Q: What does HSE06 + SOC give for hole carriers in Sr₈P₅F (space group I4̄)?
A: The maximum power factor divided by relaxation time at 300 K is 8.1 ×10¹⁰ W/(m K² s), the maximum power factor divided by relaxation time at 600 K is 18 ×10¹⁰ W/(m K² s) and the maximum power factor divided by relaxation time at 900 K is 24 ×10¹⁰ W/(m K² s).

Q: What does r²SCAN + SOC give for holes in Sn2IF3 (space group Cmcm)?
A: The maximum power factor divided by relaxation time at 300 K is 12 ×10¹⁰ W/(m K² s), the maximum power factor divided by relaxation time at 600 K is 28 ×10¹⁰ W/(m K² s) and the maximum power factor divided by relaxation time at 900 K is 41 ×10¹⁰ W/(m K² s).

Q: What does r²SCAN + SOC give for electrons in BeAlB (space group F-43m) (remark: The undoped crystal's own electrons and holes change the coefficient by 10 μV/K or more up to 10¹⁹ per cm³ at 300 K, up to 10²⁰ at 600 K and up to 10²⁰ at 900 K, and the second set's often at heavier doping and lower temperature too. Those values, of which some even have their sign reversed, hang on the gap, and on giving electrons and holes the same relaxation time. r2SCAN can close a real gap. HSE06 gives these bands a gap of 0.24 eV)?
A: The (S²σ/τ)_max at T = 900 K subject to abs(S) ≥ 100 μV/K is 29 ×10¹⁰ W/(m K² s).

Q: What does HSE06 + SOC give for conduction-band electrons in SrGaAlS₄ (space group P4/nbm)?
A: The (S²σ/τ)_max at T = 600 K subject to abs(S) ≥ 100 μV/K is 8.0 ×10¹⁰ W/(m K² s) and the (S²σ/τ)_max at T = 900 K subject to abs(S) ≥ 100 μV/K is 19 ×10¹⁰ W/(m K² s).